formula  symmetry  theory  magnitude of the valence-band spin splitting [meV]  linear-in-k valence-band spin-splitting parameter [eV Å]  conduction band spin-splitting energy [meV]
orthorhombic CsCu2NbTe4  Pna2_1  r²SCAN+SOC  0.00  0.09  7